Calculated properties

Compound  Symmetry  Case  Functional  Remark  Result  measured
Sc2Se3  Immm  +1% uniaxial strain along [010], other dimensions held  PET-OMat-S (machine-learned potential)  without LO-TO splitting  top zone-centre optical mode 267 cm⁻¹  -
VPd7  I4/mmm  -  TASK  -  N(E) within ~0.2 eV of EF 0.839 states/eV per atom  -
Sc2AsPSe6Te2  P1  -  HLE16  -  direction-averaged hole mass mh (harmonic mean) 0.954 m_e  -
CoAlSi  P21/m, no. 11  -  DFT-r2SCAN  -  lattice parameter a 4.537 Å; lattice constant b 3.866 Å; c-axis lattice parameter 4.837 Å; ρ 4.710 g cm⁻³; average distance from each atom to its closest neighbor 2.301 Å; lattice parameter β (conventional cell) 108.7 degrees  -
V6B3C  Amm2, no. 38  in the Mo6B3C lattice  DFT-HSE06  -  N(E) within ~0.2 eV of EF 0.259 states/eV per atom  -
ScGaAl2N4  Cm, no. 8  uniaxial strain ε = -2% along [001]  DFT-PBEsol  -  lattice parameter a 11.76 Å; lattice constant b 3.238 Å; c-axis lattice parameter 5.471 Å; ρ 4.049 g cm⁻³; average distance from each atom to its closest neighbor 1.918 Å; minimum distance from Al to its nearest neighbors 1.877 Å  -
Ga2BP3  P3m1, no. 156  -  DFT-r2SCAN  -  mean atomic volume 17.3 Å3/atom  -
tetragonal SrZrO3  I4/mcm, no. 140  -  DFT-r2SCAN  -  static k value 44.8  SrZrO3 (Pnma): static permittivity = 38 (ceramic, 293 K)
K2CaCdSb2  P-4m2, no. 115  uniaxial strain ε = -1.2% along [100]  AM05  -  computed electronic band gap 0.76 eV  -
MgZn2AsClI2  Pm, no. 6  -  DFT (LDA)  -  average ε∞ 5.393; directionally averaged long-wavelength refractive index 2.322  -
Cs2TiSe3  Cmcm, no. 63  biaxial ε∥ = -1%, (010) plane  DFT-PBEsol  without LO-TO splitting  top zone-centre optical mode 351 cm⁻¹  -
B5PAs2Sb2  Imm2, no. 44  -  HSE12s  -  computed electronic band gap 0.96 eV  -
K3VSe4  I-43m, no. 217  in the Tl3VSe4 lattice  r²SCAN+SOC  -  computed smallest direct gap 1.236 eV  -
Y2VAu3  R-3m, no. 166  -  rVV10  -  magnetic moment per atom 0.51 μB/atom  -
β-As2Te3  -  uniaxial strain ε = -4.5% along [0001]  r²SCAN+D3(BJ)  -  lowest zone-center optical phonon frequency (negative if imaginary) -49.41 cm⁻¹  -
Hf2Pt2ZnHg  C2/m, no. 12  +1.6% (001) biaxial strain, out-of-plane dimension fixed  DFT-PBEsol  without LO-TO splitting  top zone-centre optical mode 196 cm⁻¹  -
Mg2GaBiO6  R3, no. 146  -  Hartree-Fock+SOC  -  mean atomic volume 10.6 Å3/atom  -
PdPtNi2GeSi  P4mm, no. 99  -  optPBE-vdW  -  computed electronic band gap 0.00 eV  -
Zr2GeC  R-3m, no. 166  -  PET-MAD-S 1.6 (machine-learned potential)  -  lowest zone-center optical phonon frequency (negative if imaginary) 138.0 cm⁻¹  -
Na2H2S  C2/c, no. 15  -  PET-MAD-S 1.6 (machine-learned potential)  without LO-TO splitting  top zone-centre optical mode 4278 cm⁻¹  -
Nb7Cr  Cmmm, no. 65  -  SevenNet-0 (machine-learned potential)  -  lowest zone-center optical phonon frequency (negative if imaginary) 64.62 cm⁻¹  -
SrSbPO6  P312, no. 149  -  SevenNet-0 (machine-learned potential)  -  lowest zone-center optical phonon frequency (negative if imaginary) 124.6 cm⁻¹  -
TiPdNiAl  F-43m  -  DFT (LDA)  -  C44 79.59 GPa; ν (Hill average) 0.387; longitudinal sound velocity vl (polycrystalline) 5.788 km s⁻¹; transverse acoustic velocity vT in polycrystalline form 2.483 km s⁻¹; Debye temperature from elastic wave velocities 352.6 K  -
NaAg2InCl6  R3, no. 146  -  r²SCAN+D3(BJ)  -  computed electronic band gap 2.51 eV  -
Zn2Al  I4/mmm, no. 139  -  DFT-HSE06  -  mean atomic volume 16.3 Å3/atom  -
chalcopyrite CdSnAs2  I-42d  +3% uniaxial strain along [110], other dimensions held  DFT-HSE06  -  computed electronic band gap 0.15 eV  unstrained CdSnAs2 (chalcopyrite, I-42d): band gap = 0.26 eV
BaMg6Al2  P4/mmm, no. 123  -  OFR2  -  formation energy -0.10 eV atom⁻¹  -
VMo2SiC4  P3m1, no. 156  -  DFT-PBEsol  -  bulk modulus B0 212 GPa  -
CuNiO2  C2/m, no. 12  -  DFT-PBEsol  -  mean atomic volume 9.3 Å3/atom  -
Ca4AsTe2Cl  I4/mmm, no. 139  -  PET-MAD-S 1.6 (machine-learned potential)  -  mean atomic volume 30.0 Å3/atom  -
CdAl2Te4  P-42m, no. 111  in the ZnAl2Te4 lattice  evGW0@PBEsol  -  computed electronic band gap 2.29 eV  -
In6N2P2SbAs  P1, no. 1  -  DFT-r2SCAN  -  N(E) within ~0.4 eV of EF 0.058 states/eV per atom  -